Computed values

hydrogen interstitial defect in amorphous In-Ga-Zn oxide of metal composition In:Ga:Zn = 2:2:1, mean over 3 sites with 3 In around the hydroxyl's O, Fermi level at the conduction band minimum, against ½H2
functional: HSE06
remark: a learned potential made the glass; not checked against measurements
formation energy (charge +1): -0.69 eV